First-principles data

Crystal & Space group & Functional & Remark & Frequency of the lowest Γ-point optical mode (negative values denote imaginary frequencies) [cm^-1] \\
\hline
ZrAl$_{2}$ & Fd-3m & PBEsol & doubtful: differences from other cells or methods may come from unequal k-meshes, smearings or other settings & 156.0 \\
GaAlSe$_{3}$ & C2/m & PET-MAD-S 1.6 (machine-learned potential) & - & -50.17 \\